Pb2Si2O7 (No. 5) by G0W0 from r²SCAN (with r²SCAN's spin-orbit coupling added) -> calculated minimum direct band gap (G0W0+SOC) 3.43 eV, calculated E_g,dir − E_g (G0W0+SOC) 0.64 eV
MoO3 (molybdic oxide) (No. 9) by G0W0 from r²SCAN (with r²SCAN's spin-orbit coupling added) -> calculated minimum direct band gap (G0W0+SOC) 4.35 eV, calculated E_g,dir − E_g (G0W0+SOC) 0.13 eV